Simulation summary

When the (110) surface of ZrTaN2 in P4/mmm is calculated with DFT (LDA), the E_vac − EF is 2.94 eV.

When tetragonal niobium nickel phosphide (Nb5Ni4P4) in I4/m is calculated with DFT-r2SCAN, the modulus of elasticity in shear is 119 GPa and the modulus of elasticity in tension is 304 GPa.

We ran DFT-HSE06 on monoclinic PbTeSe3 in P2_1/c and found that its calculated energy band gap is 1.47 eV.

When trigonal sodium iridium oxide (NaIr2O6) in P-31m is calculated with DFT-r2SCAN, the cell volume per atom is 13.0 A^3/atom.

We ran DFT-r2SCAN on cubic ytterbium iron oxide (Yb3Fe5O12) in Ia-3d and found that its cell volume per atom is 11.5 A^3/atom.

When tetragonal Ta3MnRu4 intermetallic in P4/mmm is calculated with DFT-r2SCAN, the cell volume per atom is 15.3 A^3/atom.

When trigonal tin telluride (SnTe5) in P-3m1 is calculated with r²SCAN+rVV10, the modulus of elasticity in shear is 12 GPa and the modulus of elasticity in tension is 31 GPa.

We ran r²SCAN+rVV10 on orthorhombic CdAsP in Pna2_1 and found that its ΔHf is -0.12 eV atom⁻¹.

When BeTe in P4/nmm is calculated with r²SCAN+rVV10, the net magnetic moment μ is 0.00 μ_B/atom.

We ran PET-MAD, on structures that it relaxed and DFT didn't on the (11-22) surface plane of hexagonal zirconium tin sulfide (Zr5Sn3S) in P6_3/mcm (remark: on (11−22), with the saddle 1.31 eV below the gas) and found that its Ea(N2(g) dissociative adsorption, MLIP//MLIP) is 0.00 eV.

We ran DFT-r2SCAN on the (10-10) surface plane of hexagonal zirconium tin boride (Zr5Sn3B) in P6_3/mcm and found that its γ_surf is 1.41 J/m2.

When orthorhombic lanthanum palladium silicide (La3Pd5Si) in Imma is calculated with DFT-r2SCAN, the lowest antisite pair formation energy is 0.91 eV.

When the (001) surface plane of tetragonal mercury cadmium zinc telluride (Hg2Cd2ZnTe5) in I-4m2 is calculated with r²SCAN+rVV10, the γ_surf is 0.23 J/m2.

When wolframite indium tantalate is calculated with QSGW with the vertex, the Eg (QSGW with vertex corrections) is 6.56 eV and the vertex-corrected QSGW direct band gap is 6.74 eV.

When hexagonal AuZn intermetallic in P6_3/mmc is calculated with DFT-r2SCAN, the net magnetic moment μ is 0.00 μ_B/atom.

When orthorhombic chromium titanium oxide (CrTi2O5) in Cmcm is calculated with r²SCAN+U, the net magnetic moment μ is 0.00 μ_B/atom.